* Cu (space group Fm-3m), adsorbed atomic Br on the (100) surface, unreconstructed, with the step along [011], on the vicinal (9 -1 1) surface with terraces 11.4 Å wide, one Br per 7.6 Å of step, with Br at the step, bonded to 1 Cu of the step's edge: PBEsol height relative to the unrelaxed step edge 1.85 angstrom, lateral distance from the unrelaxed step edge (positive towards the lower terrace) 1.13 angstrom, nearest Br–Cu separation 2.24 angstrom